First-principles data

RhSbS (P213) by r²SCAN+rVV10 => net magnetization 0.0 μ_B/atom
3R-niobium(IV) selenide by rev-vdW-DF2 => net magnetization 0.0 μ_B/atom